Within r²SCAN, Gd4 Pt3 Tl4 (#215) is found to have a theoretical band gap of 0.0 eV. Co3 Ge1 (#225) was studied in r²SCAN, where its heat of formation equals 0.0 eV/atom.